{"compound": "isolated TiO2(101) slab of 6 cation layers cleaved from bulk anatase (I41/amd)", "system": "dopants in the surface cation layer: 1 Zr for Ti in a bare 2×1 cell of 39 Å²", "method": "r2SCAN+rVV10", "remark": "this method missed its lab check", "segregation energy from the film's middle (negative if favorable) [eV per Zr]": -0.109}
{"compound": "isolated slab with 6 metal-atom layers built from bulk ferroelectric Pca21 HfO2 in the (100) orientation", "system": "c is the polar axis, 1×2 in-plane supercell, bare, 1 Zr on Hf sites per 51 Å² cell, in the outermost cation layer", "method": "PBEsol on r2SCAN+rVV10 geometries", "remark": "the same calculation in r2SCAN+rVV10 missed its lab check", "segregation energy from the film's middle (negative if favorable) [eV per Zr]": -0.118}